(0 0 1) TiPt$_7$ surface (No. 139)
functional: r²SCAN
surface energy: 1.88 J/m²

(0 1 1) Y$_2$GaGe$_2$ surface (No. 71)
functional: r²SCAN
surface energy: 0.97 J/m²